DFT results

- Sn4Ge7Si (P3m1), -1.6% biaxial strain in the (0001) plane: DFT (LDA) (remark: doubtful) ΔE vs. the undeformed cell 6.015 meV/atom